| crystal | symmetry | system | functional | surface energy σ [J/m2] |
|---|---|---|---|---|
| AsLiSr | Pnma, #62 | (1 0 2)-oriented surface | r2SCAN | 0.76 |